Calculated properties

Task: estimate the GGA-PBEsol result for a TiTaCu(1 0 0) slab (P4/nmm) (4.8 Å film).
Answer: surface energy 2.38 J/m²